Computed values

Task: estimate the RPBE on rescaled r2SCAN geometries result for a Br_i center in molybdenum mononitride (Pnma) (Br kicks out one N and occupies its site, Br2 partial pressure of 1 bar, neglecting compound formation) (remark: not checked against measurements; the defect's cell may have distorted, which slightly raises its energy; the small cell strains the interstitial, raising its energy).
Answer: log10 of the solubility in Br atoms per host atom (100 °C) -114.1, log10 of the solubility in Br atoms per host atom (400 °C) -65.6 and log10 of the solubility in Br atoms per host atom (800 °C) -43.1

Task: estimate the RPBE on rescaled r2SCAN geometries result for interstitial Br in Ni2Al3 (P-3m1) (Br takes a site of Ni and pushes that atom out, under 1 bar each of HBr and H2, if no compound forms) (remark: not checked against measurements; the lowest interstitial has a host atom off its site, which may take a high barrier to reach).
Answer: log10 of the solubility in Br atoms per host atom (100 °C) -55.7, log10 of the solubility in Br atoms per host atom (400 °C) -32.9 and log10 of the solubility in Br atoms per host atom (800 °C) -22.2